Q: What does DFT (r2SCAN) give for FeSc2Zn6 [C2/m]?
A: The plasma energy is 2.82 eV, the root-mean-square Fermi velocity is 3.22 ×10⁵ m/s, the ρ0 × λ is 21.3 ×10⁻¹⁶ Ω m², the ωp,min is 2.53 eV, the highest plasma frequency ωp in any direction is 3.00 eV and the ρλ along the most favorable axis is 18.6 ×10⁻¹⁶ Ω m².

Task: estimate the DFT (r2SCAN) result for Au5MgSb [P4/mmm].
Answer: plasma energy 7.27 eV, root-mean-square Fermi velocity 10.5 ×10⁵ m/s, ρ0 × λ 10.2 ×10⁻¹⁶ Ω m², ωp,min 7.13 eV, highest plasma frequency ωp in any direction 7.54 eV and ρλ along the most favorable axis 9.66 ×10⁻¹⁶ Ω m²

Task: estimate the DFT (r2SCAN) result for Ni8Y3Zr [R3m].
Answer: plasma energy 2.77 eV, root-mean-square Fermi velocity 2.86 ×10⁵ m/s, ρ0 × λ 19.3 ×10⁻¹⁶ Ω m², ωp,min 2.45 eV, highest plasma frequency ωp in any direction 2.91 eV and ρλ along the most favorable axis 17.6 ×10⁻¹⁶ Ω m²

Q: What does DFT (r2SCAN) give for Cr2LaP2 [I4/mmm]?
A: The plasma energy is 2.59 eV, the root-mean-square Fermi velocity is 3.02 ×10⁵ m/s, the ρ0 × λ is 25.3 ×10⁻¹⁶ Ω m², the ωp,min is 1.44 eV, the highest plasma frequency ωp in any direction is 3.00 eV and the ρλ along the most favorable axis is 19.2 ×10⁻¹⁶ Ω m².

Task: estimate the DFT (r2SCAN) result for Ho3Os [Pnma].
Answer: plasma energy 2.07 eV, root-mean-square Fermi velocity 2.59 ×10⁵ m/s, ρ0 × λ 32.3 ×10⁻¹⁶ Ω m², ωp,min 2.04 eV, highest plasma frequency ωp in any direction 2.09 eV and ρλ along the most favorable axis 30.3 ×10⁻¹⁶ Ω m²

Task: estimate the DFT (r2SCAN) result for Hf3NiSn2Zr3 [P-62m].
Answer: plasma energy 3.76 eV, root-mean-square Fermi velocity 3.93 ×10⁵ m/s, ρ0 × λ 13.9 ×10⁻¹⁶ Ω m², ωp,min 2.00 eV, highest plasma frequency ωp in any direction 5.86 eV and ρλ along the most favorable axis 5.85 ×10⁻¹⁶ Ω m²

Task: estimate the DFT (r2SCAN) result for CoMgSc3 [P2_1/m].
Answer: plasma energy 1.83 eV, root-mean-square Fermi velocity 1.93 ×10⁵ m/s, ρ0 × λ 31.0 ×10⁻¹⁶ Ω m², ωp,min 1.64 eV, highest plasma frequency ωp in any direction 1.96 eV and ρλ along the most favorable axis 26.3 ×10⁻¹⁶ Ω m²

Q: What does DFT (r2SCAN) give for In8Mg3Sr3 [Immm]?
A: The plasma energy is 3.56 eV, the root-mean-square Fermi velocity is 6.38 ×10⁵ m/s, the ρ0 × λ is 26.4 ×10⁻¹⁶ Ω m², the ωp,min is 2.84 eV, the highest plasma frequency ωp in any direction is 4.12 eV and the ρλ along the most favorable axis is 22.1 ×10⁻¹⁶ Ω m².

Task: estimate the r²SCAN+rVV10 result for AuSnBi2 [P4/nmm].
Answer: plasma energy 6.03 eV, root-mean-square Fermi velocity 9.45 ×10⁵ m/s, ρ0 × λ 13.8 ×10⁻¹⁶ Ω m², ωp,min 3.11 eV, highest plasma frequency ωp in any direction 7.05 eV and ρλ along the most favorable axis 10.5 ×10⁻¹⁶ Ω m²

Task: estimate the DFT (r2SCAN) result for Al3Mo12Ni [Pmmm].
Answer: plasma energy 2.78 eV, root-mean-square Fermi velocity 3.00 ×10⁵ m/s, ρ0 × λ 20.6 ×10⁻¹⁶ Ω m², ωp,min 1.87 eV, highest plasma frequency ωp in any direction 3.14 eV and ρλ along the most favorable axis 16.4 ×10⁻¹⁶ Ω m²

Q: What does DFT (r2SCAN) give for YPtAg2 [I4/mmm]?
A: The plasma energy is 4.83 eV, the root-mean-square Fermi velocity is 7.48 ×10⁵ m/s, the ρ0 × λ is 17.3 ×10⁻¹⁶ Ω m², the ωp,min is 4.52 eV, the highest plasma frequency ωp in any direction is 4.97 eV and the ρλ along the most favorable axis is 16.9 ×10⁻¹⁶ Ω m².

Q: What does DFT (r2SCAN) give for GeInLa3 [Fmmm]?
A: The plasma energy is 2.25 eV, the root-mean-square Fermi velocity is 2.95 ×10⁵ m/s, the ρ0 × λ is 31.9 ×10⁻¹⁶ Ω m², the ωp,min is 1.68 eV, the highest plasma frequency ωp in any direction is 3.01 eV and the ρλ along the most favorable axis is 20.8 ×10⁻¹⁶ Ω m².